| compound | symmetry | system | theory | remark | result |
|---|---|---|---|---|---|
| (334)[1-10] symmetric tilt CSL boundary (Σ = 17) in diamond-lattice Si | - | - | DFT-PBEsol | from thin grains and few k-points, so it can be tenths of an eV off; may depend on the cell's size | highest occupied level relative to the bulk valence band maximum -0.02 eV; lowest empty level relative to the bulk conduction band minimum 0.01 eV |
| bond cleavage in (CH3)3CNH2* yielding (CH3)3CNH* and H* on the Mo/N-terminated (001) facet of β-phase Mo2N | - | - | optB88-vdW//rev-vdW-DF2 | the same calculation in rev-vdW-DF2 missed its lab check | activation barrier from the adsorbed reactant 1.09 eV; energy of the transition state relative to the gas-phase reactant -0.58 eV |
| 4H-SiC | P63mc | Mn on Si's site, 4H polytype, charge +1, spin 1, on the hexagonal site of Si, about C3v symmetry, nucleus: Si with 4 C at 1.88 to 1.90 Å, 3.1 Å from the atom with the most spin, mean of 9 alike | PBEsol on HSE06 geometries | may be spin-contaminated | net spin on the atom (in its Voronoi cell) 0.012 electrons |
| gas-phase dissociative attachment (e + Mo(CO)3(PH3) → PH3 + Mo(CO)3⁻) | - | - | PBE0-D3(BJ)//ωB97X-D3(BJ) | not checked against measurements | thermochemical threshold energy at 0 K 0.06 eV |
| gas-phase reaction HfCp(NMe2)3 + NH3 → Hf(NH2)(NMe2)3 + CpH | - | - | r2SCAN-D4//PBE0-D3(BJ) | not checked against measurements | reaction enthalpy at 298 K 79.3 kJ/mol |
| product complex of the gas-phase protolysis Ru(EtCp)(dmpd) + CH3OH → Ru(CH3O)(dmpd) + EtCpH | - | singlet; EtCpH: 1-ethylcyclopentadiene, dmpd: 2,4-dimethylpentadienyl | PBE0-D3(BJ)//ωB97X-D3(BJ) | not checked against measurements | enthalpy at 298 K relative to the separated reactants 127.2 kJ/mol |
| triclinic Lu4B3C4 | P-1, no. 2 | structure optimized with r2SCAN, axes chosen so that c > b > a | HSE06 + Boltzmann transport with a constant mean free path | the same calculation in r2SCAN missed its lab check; the mean Hall coefficient's sign depends on the scattering that is assumed; so anisotropic that a polycrystal's value can lie far from the mean | ordinary weak-field Hall coefficient at 295 K (negative if electron-like) (averaged over directions) -0.163 ×10⁻¹⁰ m³/C |
| bare Cu(111) slab | - | full inhibitor layer of butylsilane (bound by SiH3(nBu) → SiC4H11* + ½ H2), 1.48 nm² supercell, coverage of 6.1 molecules/nm² | optB88-vdW//r2SCAN+rVV10 | r2SCAN+rVV10 missed its lab check on layers' densities and losses; a denser layer of further products may form | mean reaction energy per molecule -0.84 eV; reaction energy of putting back the most weakly held molecule -1.06 eV |
| adsorbed CH2NH on Si/Ti-terminated Ti5Si3(0001) | - | - | rev-vdW-DF2 | this method missed its lab check; the program warned about an electronic state | adsorption energy (negative if bound) -2.83 eV; formation energy (against CH4(g), NH3(g) and H2(g)) -0.42 eV |
| amorphous Ga2O3 | - | Ga atom (bonded to 5 O at 1.81 to 2.28 Å), quenched structure 3, no defects | DFT (r2SCAN) | such values missed their lab check; a learned potential made the glass | quadrupole coupling C_Q of ⁷¹Ga -27.8 MHz; field-gradient asymmetry η 0.70 |
| sinoite (disilicon dinitride oxide) | - | point defect F_N, chemical potentials referenced to the elemental phases | rev-vdW-DF2 with HSE06 band edges | not checked against measurements | formation energy with Fermi level in mid gap 1.36 eV; most stable charge with Fermi level in mid gap 0.00 e |
| bare TiN(100) | - | reaction MoOCl4 → MoOCl3* + Cl*, 1.16 nm² cell | RPBE//r2SCAN+rVV10 | r2SCAN+rVV10 missed its lab check on barriers; other bonds change too; the adsorbed molecule has a nearly broken bond | activation barrier (from the adsorbed state) 0.60 eV |
| 2H-phase MoSe2 (P63/mmc) with 1.56% As-for-Se substitution (dopant concentration 5.0×10²⁰ cm⁻³) | - | neutral dopants periodically arranged in the layered bulk, cell fixed to the undoped r2SCAN+rVV10 one, spin-orbit interaction omitted | TASK on r2SCAN+rVV10 geometries | the same calculation in HSE06 missed its lab check | optical effective mass along c (undoped host with as many holes in rigid bands) 1.30 m_e; optical effective mass perpendicular to c (undoped host with as many holes in rigid bands) 0.833 m_e |
| gaseous AlHMe | - | name: hydrido(methyl)aluminium | binary-encounter-Bethe (BEB) theory on Hartree-Fock orbitals with an ωB97M-V threshold | not checked against measurements | total electron-impact ionization cross section at 8 eV 0.182 Å²; total electron-impact ionization cross section at 10 eV 0.664 Å²; total electron-impact ionization cross section at 12 eV 1.17 Å²; total electron-impact ionization cross section at 15 eV 2.08 Å²; total electron-impact ionization cross section at 20 eV 3.93 Å²; total electron-impact ionization cross section at 30 eV 6.01 Å² |
| H-terminated Si0.5Ge0.5(100)-(2×1) (one H per dimer atom) | - | surface Ge atom (bonded to H and 2 Ge, and to Si of the adsorbate; 0.1 Å above the adsorbate-free surface's top heavy atom) beside reacted SiH2 (inserted into a surface Ge-Si bond), surface coverage 0.82 nm⁻² | r2SCAN+rVV10 | one random arrangement of the alloy; other products may be lower | bond length Ge-H 1.54 Å; shortest bond length Ge-Ge 2.43 Å; longest bond length Ge-Ge 2.44 Å; bond length Ge-Si (to the adsorbate) 2.38 Å |
| pair of neutral Si and Ge atoms in vacuum | - | b = 0 trajectory on the lowest electronic state found, as a function of relative translational energy | scalar-relativistic LDA | not checked against measurements | distance of closest approach (at 1000 eV) 0.4783 Å; distance of closest approach (at 3000 eV) 0.3179 Å |
| amorphous GaZnO_x (Ga/Zn = 1/5) | - | O atom (bonded to 1 Ga and 2 Zn; 2.95 Å from the defect) at interstitial H (charge -1; as H on metal; nearest metals Zn at 1.6 Å, Zn at 1.8 Å, Zn at 1.9 Å, Zn at 3.3 Å and Zn at 3.4 Å) | DFT (r2SCAN) | not checked against measurements; a learned potential made the glass; usually not the lowest form at this charge; without the cell's charged background, about 0.2 eV higher per unit of positive charge; with the core hole its sign may differ | initial-state O 1s binding-energy shift (relative to its element's mean in the defect-free film) -0.48 eV; initial-state O 1s binding-energy shift (relative to the same atom without the defect) -0.09 eV |
| gas-phase dissociative electron attachment e⁻ + NHEt → NEt + H⁻ | - | parent molecule: ethylaminyl radical | ωB97M-V//ωB97X-D3(BJ) | not checked against measurements | thermochemical threshold energy at 0 K 2.87 eV |
| low-density amorphous structure of InGaZnO4 at 4.75 grams per cubic centimetre | - | O atom (bonded to 1 In and 2 Ga at 1.83 to 2.11 Å), quenched structure 7, no defects | DFT (r2SCAN) | such values missed their lab check; a learned potential made the glass | quadrupole coupling C_Q of ¹⁷O 5.80 MHz; field-gradient asymmetry η 0.20 |
| amorphous WO3 with 4.1 OH/nm² (model of the native oxide on W) | - | reaction O-H* + Hf(NMe2)4 → O-Hf(NMe2)3* + HNMe2 (Hf(NMe2)4 = tetrakis(dimethylamido)hafnium) at a full inhibitor layer of trimethoxy(propyl)silane (bound by Si(nPr)(OMe)3 + H* → SiC5H13O2* + CH4O; 2.0 per nm²), less one molecule per cell,, 1.46 nm² supercell, gas pressure 10 Pa | transition-state theory on HSE06-D3(BJ)//r2SCAN+rVV10 | not checked against measurements; from a constrained structure, not a true saddle; one patch of a glass that a learned potential made; with estimated vibrations | log10 of the net rate per site in s⁻¹, ignoring competing reactions (150 °C) 4.0; log10 of the net rate per site in s⁻¹, ignoring competing reactions (250 °C) 2.6; log10 of the net rate per site in s⁻¹, ignoring competing reactions (350 °C) 1.4 |
| InGaZnO4 (R3m) with Al on 6.25% of the Zn sites (7.7×10²⁰ cm⁻³) | - | crystal with Ga and Zn in separate layers, periodic array of neutral dopants, at the undoped r2SCAN lattice, no spin-orbit coupling | LAK on r2SCAN geometries | not checked against measurements | Fermi level above the conduction band edge (undoped host with as many electrons in jellium) 0.973 eV |
| gas-phase dissociative ionization e⁻ + MoOCl(OEt) → MoOCl⁺ + OEt + 2 e⁻ | - | - | B2GP-PLYP-D3(BJ)//ωB97X-D3(BJ) | not checked against measurements; a structure keeps a stray imaginary mode | thermochemical threshold energy at 0 K 12.45 eV |
| the gas-phase ion-pair formation e⁻ + WO2(NMe2) → WO(NMe2)⁺ + O⁻ + e⁻ | - | - | CCSD(T)//ωB97X-D3(BJ) | not checked against measurements; a ground state's spin is unsure | thermochemical threshold energy at 0 K 13.26 eV |
| pseudomorphic Pt on Ir(100) | - | - | r2SCAN+rVV10 | - | biaxial misfit strain (positive if stretched) (against its own fcc (100)) -2.3 % |